Sr2UCdO6 in No. 225 by M06-HF => calculated band gap 11.41 eV
Li2Ti3TaO8 in No. 212 by hybrid DFT (HSE06) => calculated band gap 0.00 eV